DFT results

At the the study of adsorption in HSE06+D4 (starting from r2SCAN's structures) level, the (101) surface of TbTi2Ga4 (I4/mmm) shows an adsorption energy of N by HSE06+D4 of -1.54 eV.
At the the study of adsorption in HSE06+D4 (starting from r2SCAN's structures) level, a (0001)-oriented InHf3N2 surface (P6_3/mmc) shows an adsorption energy of N by HSE06+D4 of -3.60 eV.
At the the study of adsorption in HSE06+D4 (starting from r2SCAN's structures) level, a (110)-oriented HfTiCu surface (P4/nmm) shows an adsorption energy of N by HSE06+D4 of -3.78 eV.